Computed values

According to r2SCAN, Ti substituting for Zr in C16 Zr2Ni (I4/mcm) (1 in 16) has a density of states within about 0.4 eV of the Fermi level of 1.095 states/eV per atom.

At the PBEsol level, a neutral Ti vacancy in Ta3TiC4 (P4/mmm) (32-atom cell) shows a density of states within about 0.4 eV of the Fermi level of 0.254 states/eV per atom.

At the MS2 level, Ti2TaWN4 (titanium tantalum tungsten nitride) (#156) shows a density of states within about 0.4 eV of the Fermi level of 0.395 states/eV per atom.

At the PBE level, RuCuAl4 intermetallic (#166) shows a density of states within about 0.4 eV of the Fermi level of 0.402 states/eV per atom.

According to r2SCAN, Ga substituting for Si (next to 2 Si, 3 Ti and 4 Zr) in ZrTiSi2 (Pmn21) (1 in 16) has a density of states within about 0.4 eV of the Fermi level of 0.364 states/eV per atom.

At the r2SCAN level, a neutral O interstitial in WC-type NbN (P-6m2) (under -0.5% of biaxial strain in the (0001) plane, 36-atom cell) shows a density of states within about 0.4 eV of the Fermi level of 0.077 states/eV per atom.

At the PBEsol level, a neutral vacant O site (VO) (site 2 of 2) in iridium oxide (#65) (biaxial ε_∥ = +1% on (110), 24 atoms/cell) shows a density of states within about 0.4 eV of the Fermi level of 0.487 states/eV per atom.

According to r2SCAN, ordered Si0.5Ge0.5 (#45) has a density of states within about 0.4 eV of the Fermi level of 0.096 states/eV per atom and an energy of mixing from Si and Ge in the Ia-3 structure of 17.17 meV/atom.

At the PBE level, O substituting for P (OP) in Ca2P (calcium phosphide) (#166) (14.3% O-doped, under -1% (0001) epitaxial strain) shows a density of states within about 0.4 eV of the Fermi level of 0.490 states/eV per atom.

According to r2SCAN, Cu substituting for Ni in PdNiGeSi (P21) (1 in 8) has a density of states within about 0.4 eV of the Fermi level of 0.335 states/eV per atom.

At the r2SCAN+SOC level, In substituting for Au (InAu) (next to 6 Ga and 3 Zn) in AuZnGa intermetallic (#157) (1-in-9 replacement) shows a density of states within about 0.4 eV of the Fermi level of 0.294 states/eV per atom.

According to PBE, a neutral C vacancy (next to 6 Nb) in TaNbC2 (P-6m2) (32-atom cell) has a density of states within about 0.4 eV of the Fermi level of 0.269 states/eV per atom.

At the SCAN level, TiHf3NbC5 (titanium hafnium niobium carbide) (#8) shows a density of states within about 0.4 eV of the Fermi level of 0.202 states/eV per atom.

At the PBEsol level, Ni substituting for Ir (NiIr) (site 2 of 2) in PaIr3 intermetallic (#123) (+2.4% biaxial strain in the (001) plane, 1/24 doping) shows a density of states within about 0.4 eV of the Fermi level of 0.582 states/eV per atom.

At the LDA level, NiPt2Pd3SiGe2 (#6) shows a density of states within about 0.4 eV of the Fermi level of 0.261 states/eV per atom.

At the r2SCAN+rVV10 level, I substituting for Se (ISe) in TaMoS3Se (#156) (1-in-4 replacement) shows a density of states within about 0.4 eV of the Fermi level of 0.353 states/eV per atom.